Simulation summary

## Ge dopant on the Al sublattice at the (21-30)-plane 180° domain wall in wurtzite AlN, IDB* domain wall, kink-to-kink distance 2½ cells, step carried by the kinks already present, charge state q = +1, planar defect density of 1 per 82 Å² of wall
r2SCAN on r2SCAN+rVV10 geometries results
remark: not checked against measurements; uncorrected for its images' field, which can attract the wall
defect–domain-wall binding energy (positive = attractive): 0.005 eV
defect energy offset between the two domains, magnitude: 0.000 eV

## scandium replacing aluminum paired with oxygen replacing nitrogen at the 180-degree domain wall on (21-30) in wurtzite AlN, IDB*-type boundary kinked every 2½ cells, advancing by displacement of its kinks, defect in the +1 charge state occupying (0.333, 0.667, 0) and (0.667, 0.333, 0) of the non-polar parent structure's cell, 82 Å² of wall per defect
r2SCAN+rVV10 results
remark: not checked against measurements; uncorrected for its images' field, which can attract the wall
defect–domain-wall binding energy (positive = attractive): 0.222 eV
defect energy offset between the two domains, magnitude: 0.000 eV